Calculated properties

crystal	symmetry	system	functional	remark	result
ZnGaInO4	P2/m, No. 10	vacancy–tungsten complex (V(In)–W(In)), Ga and Zn ordered in rows, charge +1, spin 1/2, on the In site with 6 O at a mean 2.19 Å and the In site with 6 O at a mean 2.19 Å, about C1 symmetry, nucleus: O with 1 Zn at 2.02 Å and 2 In at 2.22 to 2.23 Å, with the most spin	PBEsol on HSE06 geometries	-	isotropic ¹⁷O hyperfine coupling a -21.1 MHz; axial ¹⁷O hyperfine coupling b (A∥ = a + 2b) -84.5 MHz; quadrupole coupling eQVzz/h of ¹⁷O -8.27 MHz; net spin on the atom (in its Voronoi cell) 0.592 electrons
TiCp(NMe2)3 adsorbed on α-cristobalite SiO2(101) with 4.9 single silanols per nm²	-	molecularly adsorbed at 0.61 per nm²	ωB97M-V//r²SCAN+rVV10	the same calculation in r2SCAN+rVV10 missed its lab check	adsorption energy (negative if bound) -1.08 eV
monoclinic HfO2	-	oxygen-site bromine (Br(O)), at the O site with 3 Hf neighbors (average distance 2.08 Å), spin moment 0 μB in the +5 charge state and 1 μB in the +4 charge state	HSE	it has rearranged away from the named sites; one charge is never the lowest (negative U); an unsure charge correction; such energies were too low in their lab check	vertical emission energy if radiative (electron capture at charge +5) 3.31 eV
Si(111), with one Cl on each top Si atom, after adsorbing 1.7 Cl per nm²	-	removal of one surface atom as SiCl(g), 1.15 nm² cell	rev-vdW-DF2//r²SCAN+rVV10	not checked against measurements; a rebuilt layer, which a real surface needn't reach; an upper bound	removal energy (at the easiest site found, with any ligands taken from the surface) 4.84 eV
Ru(c-C(CH2CH2)CHCHCHCHCH)(CH2CHCHCH2) adsorbate on the (10-15) facet of Ru	-	-	rev-vdW-DF2	a bond is so stretched that an adsorbate may be little more than its pieces; some starts fell apart, so it may be short-lived	shortest bond from adsorbate Ru to surface Ru 2.50 Å; shortest bond from adsorbate C to surface Ru 2.14 Å; shortest bond from adsorbate H to surface Ru 2.00 Å; longest C-C bond length within the adsorbate 1.53 Å; C-H bond length within the adsorbate 1.15 Å; Ru-C bond length within the adsorbate 2.15 Å
aqueous Si(OSiH3)2(NH2)-OSiH3 + HF + H3O⁺ reaction (Si–O cleavage, silicon oxynitride cluster model)	-	with 3 extra water molecules treated explicitly, 1 mol L⁻¹ preassembled etchant, via an associative pathway	ωB97M-V/C-PCM//B3LYP-D4	this method missed its lab check	Gibbs energy of the reactant complex relative to the separated reactants (25 °C) -13.1 kJ/mol; Gibbs energy of the first transition state relative to the separated reactants (Si-F forms and 2 H transfers, 25 °C) -0.6 kJ/mol; Gibbs energy of the first intermediate relative to the separated reactants (adduct, 25 °C) -35.8 kJ/mol; Gibbs energy of the second transition state relative to the separated reactants (Si-O forms, 25 °C) -0.8 kJ/mol; Gibbs energy of the second intermediate relative to the separated reactants (adduct, 25 °C) -12.5 kJ/mol; Gibbs energy of the third intermediate relative to the separated reactants (adduct, 25 °C) -31.2 kJ/mol
gaseous NF2Cl	-	name: chlorodifluoroamine	ωB97M-V//ωB97X-D3(BJ)	-	Cl 3p share of the extra electron's orbital in the fragmented anion 96 %; root-mean-square radius of the extra electron's orbital in the fragmented anion 1.3 Å
reaction (Cp)* → cyclo[CCHCHCHCH]* + H* on Si-terminated CoSi2(111) precovered with 2.0 Co(Cp) per nm²	-	1.49 nm² of surface per periodic cell	RPBE//rev-vdW-DF2	not checked against measurements	reaction energy (each species adsorbed separately) 0.00 eV